Simulation summary

hybrid DFT (HSE06) predicts that tetragonal BaCa3Te4 (P4/mmm) (remark: without LO-TO splitting) has an ω_max(Γ) of 196 1/cm.